Computed values

| Crystal | Space group | Case | Theory | Remark | Result |
|---|---|---|---|---|---|
| α-quartz SiO₂ | - | point defect Siᵢ, spin state with total moment 0 μB for defect charge +2 and 1 μB for defect charge +1, metastable form of the defect at charge +2 | hybrid DFT (HSE06) | such energies were too low in their lab check | vertical transition energy for radiative electron capture, initial charge state +2 1.63 eV; vertical defect-to-conduction-band transition energy, initial charge +1 6.51 eV; vertical luminescence energy for valence-band hole capture, initial defect charge +1 1.31 eV; E_opt (vertical), hole photoionization to the valence band from charge +2 6.19 eV |
| diamond-cubic Ge | Fd-3m | interstitial Mn, net spin 5 μB at charge +2 and 4 μB at charge +1 | DD-r²SCAN | such values missed their lab check | vertical transition energy for radiative electron capture, initial charge state +2 0.28 eV; vertical defect-to-conduction-band transition energy, initial charge +1 0.42 eV; vertical luminescence energy for valence-band hole capture, initial defect charge +1 0.28 eV; E_opt (vertical), hole photoionization to the valence band from charge +2 0.43 eV |
| monoclinic Ga₂O₃ | - | point defect As_O, 3-coordinate O site, mean O–Ga bond length 1.87 Å, spin-only moments 1 μB (charge +2) and 0 μB (charge +1), charge +2 in a higher-lying local minimum | hybrid DFT (HSE06) | one charge is never the lowest (negative U); such energies were too low in their lab check | vertical transition energy for radiative electron capture, initial charge state +2 1.73 eV; vertical defect-to-conduction-band transition energy, initial charge +1 3.97 eV |
| m-HfO₂ | - | Vac_O-F_O, 4-fold Hf-coordinated O site (mean distance 2.20 Å) and 3-fold Hf-coordinated O site (mean distance 2.08 Å), total magnetic moment 0 μB for q = +1 and 1 μB for q = 0 | hybrid DFT (HSE06) | the host also self-traps holes; such energies were too low in their lab check | vertical luminescence energy for valence-band hole capture, initial defect charge 0 4.15 eV |
| 4H-SiC | - | point defect Mg_Si, Si(k) site, total magnetization 1 μ_B (q = -1) and 0 μ_B (q = -2) | DFT (r2SCAN) | such energies were too low in their lab check | vertical transition energy for radiative electron capture, initial charge state -1 1.43 eV; vertical defect-to-conduction-band transition energy, initial charge -2 1.93 eV; vertical luminescence energy for valence-band hole capture, initial defect charge -2 0.68 eV; E_opt (vertical), hole photoionization to the valence band from charge -1 1.17 eV |
| beta-Si₃N₄ | P6₃/m | point defect Sb_Si, net magnetization 0 μB (q = +1), 1 μB (q = 0) | DD-r²SCAN | one charge is never the lowest (negative U); such values missed their lab check | vertical transition energy for radiative electron capture, initial charge state +1 1.68 eV; vertical defect-to-conduction-band transition energy, initial charge 0 4.35 eV; vertical luminescence energy for valence-band hole capture, initial defect charge 0 2.61 eV; E_opt (vertical), hole photoionization to the valence band from charge +1 5.27 eV |
| diamond cubic Si | Fd3̄m | point defect Cdᵢ, spin state with total moment 1 μB for defect charge +1 and 0 μB for defect charge 0, metastable form of the defect at charge 0 | DD-r²SCAN | one charge is never the lowest (negative U); such values missed their lab check | vertical transition energy for radiative electron capture, initial charge state +1 0.27 eV; vertical defect-to-conduction-band transition energy, initial charge 0 0.29 eV; vertical luminescence energy for valence-band hole capture, initial defect charge 0 0.86 eV; E_opt (vertical), hole photoionization to the valence band from charge +1 0.87 eV |
| sapphire (Al₂O₃) | - | point defect S_O, net magnetization 0 μB (q = +2), 1 μB (q = +1) | DFT (r2SCAN) | one charge is never the lowest (negative U); a lower electronic state was found; such energies were too low in their lab check | vertical transition energy for radiative electron capture, initial charge state +2 2.95 eV; E_opt (vertical), hole photoionization to the valence band from charge +2 4.20 eV |
| InGaZnO₄ | P2/m | point defect Zn_Ga, no cation disorder, net spin moment 2 μB in charge state +1 and 1 μB in charge state 0, charge state +1 being a metastable configuration | hybrid DFT (HSE06) | such energies were too low in their lab check | vertical transition energy for radiative electron capture, initial charge state +1 2.10 eV; E_opt (vertical), hole photoionization to the valence band from charge +1 0.92 eV |
| monoclinic ZrO2 | P21/c | In on Zr's site, net spin 1 μB at charge 0 and 0 μB at charge -1 | HISS | the same atoms are lower as another defect; such values missed their lab check | vertical transition energy for radiative electron capture, initial charge state 0 3.46 eV |
| C | Fd-3m | Ni on C's site, net spin 2 μB at charge 0 and 3 μB at charge -1 | DD-r²SCAN | the spin is unsure; such values missed their lab check | vertical transition energy for radiative electron capture, initial charge state 0 2.74 eV; vertical defect-to-conduction-band transition energy, initial charge -1 3.14 eV; vertical luminescence energy for valence-band hole capture, initial defect charge -1 2.45 eV; E_opt (vertical), hole photoionization to the valence band from charge 0 2.85 eV |
| hexagonal GaN | - | Vac_Ga-Mn_Ga, net magnetization 1 μB (q = +2), 2 μB (q = +1) | DFT (r2SCAN) | the spin is unsure; may be a broken-symmetry spin state; such energies were too low in their lab check | vertical transition energy for radiative electron capture, initial charge state +2 1.92 eV; E_opt (vertical), hole photoionization to the valence band from charge +2 0.44 eV |
| HfZrO₄ | Pc | point defect Cu_Hf, net magnetization 1 μB (q = -2), 0 μB (q = -3) | hybrid DFT (HSE06) | such energies were too low in their lab check | vertical transition energy for radiative electron capture, initial charge state -2 0.60 eV; vertical defect-to-conduction-band transition energy, initial charge -3 3.07 eV |